EAM (force field) run on TaW3 (P2/m) finished: volume = 16.3 Å3/atom
PW91 run on 2H-SiGe finished: energy relative to the P3m1 phase = 13.09 meV/atom
GFN1-xTB (tight binding) run on SnGe (P63/mmc) finished: volume = 21.4 Å3/atom
PBE run on Ta4C3N (Pm-3m) finished: bulk modulus B = 328 GPa